Calculations on Sc_Al near the a-Al2O3/a-InGa3Zn2O8 interface (z = 0.1 Å into a-InGa3Zn2O8 (z = 0 at interface 1), bonding neighbors: 5 O) with TASK (remark: one site in one model; shallow levels aren't counted) yield a lowest-formation-energy charge state across the whole amorphous InGa3Zn2O8 band gap of 0.00 e.